According to r²SCAN+D3(BJ), LiZn2ScO4 (space group I-42m) has a static k value of 7.9.

At the HSE06+BSE level, Ba3OS2 (space group P-3m1) shows a n at 589 nm including e–h interaction of 2.401.